Calculated properties

compound & space group & system & method & calculated energy gap [eV] \\
\hline
hafnium zirconium carbide (Hf$_{2}$ZrC$_{3}$) & I4/mmm, #139 & (110)-oriented surface, film thickness 6.9 Å & r²SCAN+SOC & 0.0 \\